Calculated properties

At the r²SCAN level, La3Pt2Zn2Ge4 (Immm) shows a calculated VBM–CBM gap of 0.00 eV.
According to HSE06, Sr2CuP2 (C2/m) has a calculated VBM–CBM gap of 0.38 eV.